Simulation summary

InGaZnO4 (amorphous, low density, 5.24 g/cm³), O atom (bonded to 1 In, 1 Ga and 2 Zn; 3.01 Å from the defect) at interstitial H (charge -1; as a hydroxyl; nearest metals Zn at 2.4 Å, In at 2.6 Å, In at 3.0 Å, Ga at 3.2 Å and Ga at 3.2 Å) by HSE06 on r2SCAN geometries (remark: such values missed their lab check; a learned potential made the glass; metals trap two of the electrons, and in HSE06 such forms are almost never as stable as charge +1; includes a lasting rearrangement of the glass; the sign means little, as η is near 1) → NQCC C_Q for ¹⁷O -2.64 MHz